First-principles data

L12 AuAg3 (Pm-3m) was studied in r²SCAN, where its volume equals 17.3 Å3/atom.